Simulation summary

1. cadmium bromide, isolated sheet, lattice parameters set to CdCl2 values: HSE06@PBE ionization potential (IP) 7.84 eV
2. W2Te3S, sheet, +3% biaxial strain in its plane: DFT-PBEsol (remark: doubtful) ionization potential (IP) 5.18 eV
3. AsSbSe3, isolated sheet: HSE06@PBE (remark: doubtful) ionization potential (IP) 5.40 eV
4. ordered PbSn0.5Ge0.5S2, isolated sheet: HSE06@PBE (remark: doubtful) ionization potential (IP) 3.83 eV
5. ordered Hf0.5Zr0.5S2, isolated sheet, uniaxially strained by +2.4% along a shortest lattice vector: DFT-PBE ionization potential (IP) 6.54 eV
6. WMoS4, sheet, +2% uniaxial strain in its plane, at right angles to a shortest lattice vector: vdW-DF-cx ionization potential (IP) 5.89 eV
7. ZrSSe, sheet, +1.6% biaxial strain in its plane: WC (remark: doubtful) ionization potential (IP) 5.88 eV
8. tin selenide, isolated sheet, isotropic in-plane strain of +1%: revPBE ionization potential (IP) 4.56 eV
9. Mo3S4Se2, sheet: HSE06@PBE (remark: doubtful) ionization potential (IP) 6.12 eV
10. Pb3Ge5S3Se5, isolated sheet, lattice parameters set to Sn3Ge5S3Se5 values: r2SCAN+rVV10 (remark: doubtful) ionization potential (IP) 5.14 eV
11. In5GaTe2Se4, isolated sheet: DFT-PBE (remark: doubtful) ionization potential (IP) 5.50 eV
12. ordered In0.5Ga0.5Se, isolated sheet, in-plane uniaxial ε = +0.8%, ⊥ shortest lattice translation: HSE06+D3(BJ) (remark: doubtful: the step to a band edge, which was taken from another method's bands, may not hold here) ionization potential (IP) 6.32 eV